Calculated properties

| Compound | Symmetry | observed | Functional | E<sub>form</sub> [eV per atom] |
|---|---|---|---|---|
| PuAgSn | P6<sub>3</sub>/mmc | - | r²SCAN | -0.40 |
| Rb<sub>2</sub>CaYbSb<sub>2</sub> | P-4m2 | - | r2SCAN+rVV10 | -0.95 |
| Cu3Si | Pmmn | Cu3Si (phase not stated): formation enthalpy -13.6 kJ/mol | r²SCAN | -0.06 |
| ScNbCu | P4/nmm | - | r²SCAN | -0.06 |
| MoO<sub>2</sub>(OH)<sub>2</sub>·H<sub>2</sub>O | Pc | MoO3(H2O)2 (sidwillite, P21/c): formation enthalpy -1387 kJ/mol (298 K) | r2SCAN+rVV10 | -1.43 |
| C<sub>4</sub>H<sub>6</sub>NO<sub>5</sub>Rh | P2<sub>1</sub>/c | - | r2SCAN+rVV10 | -0.57 |
| Sc<sub>5</sub>Fe<sub>2</sub>Cu | I4/mcm | - | r²SCAN | -0.03 |
| Rb<sub>2</sub>CoF<sub>6</sub> | Fm-3m | - | r2SCAN+U | -2.50 |
| C14H8AgN3O3 | P-1 | - | r2SCAN+rVV10 | 0.12 |
| C<sub>20</sub>H<sub>8</sub>Br<sub>2</sub>O<sub>2</sub> | P2<sub>1</sub>/c | - | r2SCAN+rVV10 | -0.02 |
| LaMg<sub>2</sub>NbN<sub>4</sub> | Pmn2<sub>1</sub> | - | r²SCAN | -1.30 |
| CsAs<sub>4</sub>O<sub>6</sub>Br | P6/mmm | - | r2SCAN+rVV10 | -1.46 |
| TiNb2Ir | Ama2 | - | r²SCAN | -0.56 |
| Pr<sub>2</sub>Pd<sub>2</sub>O<sub>5</sub> | P4<sub>2</sub>/m | - | r²SCAN | -2.32 |
| ScHf<sub>2</sub>Cu<sub>4</sub>Si<sub>4</sub> | Immm | - | r²SCAN | -0.57 |
| Sr<sub>3</sub>TcN<sub>3</sub> | R-3 | - | r²SCAN | -0.85 |
| Y<sub>2</sub>Mn<sub>3</sub>FeGe<sub>4</sub> | P-4m2 | - | r²SCAN | -0.56 |
| C<sub>6</sub>H<sub>17</sub>Ag<sub>2</sub>N<sub>3</sub>O<sub>5</sub>S<sub>2</sub> | P2<sub>1</sub> | - | r2SCAN+rVV10 | -0.49 |
| GaPH<sub>4</sub>Cl<sub>4</sub> | I4<sub>1</sub>/a | - | r2SCAN+rVV10 | -0.78 |
| TlGe<sub>2</sub>Se<sub>4</sub> | Cm | - | r2SCAN+rVV10 | -0.35 |
| Mn<sub>3</sub>RhAs<sub>4</sub> | P2/m | - | r²SCAN | -0.43 |
| Cs<sub>2</sub>Li<sub>2</sub>PuO<sub>4</sub> | C2/m | - | r²SCAN | -2.31 |
| IrAu<sub>2</sub>Zn<sub>8</sub> | Immm | - | r²SCAN | -0.22 |
| InNpI6 | C2 | - | r2SCAN+rVV10 | -0.98 |